{"compound": "Cu with native oxide, represented by Cu2O(100) bearing 5.6 bridging OH/nm², compared to a-SiO2 bearing 4.1 OH/nm²", "system": "initial uptake of dichlorobis(cyclopentadienyl)hafnium with no inhibitor, precursor pressure of 10 Pa", "method": "transition-state theory on r2SCAN+rVV10 (no better than guessing on published processes)", "remark": "this method missed its lab check on sticking probabilities; first steps on ideal surfaces, not a film's selectivity; one patch of a glass that a learned potential made; the limits are for a further step that takes 1 s or no time; the reference surface relaxed to a lower form; the slab has a lower form; this approach missed its lab check on selectivity; uptake on SiO2 may be too low", "lower limit of log10(uptake rate on oxidized Cu / uptake rate on SiO2) at 150 °C": 0.0, "upper bound on log10(rox-Cu/r_SiO2) at 150 °C": 2.0}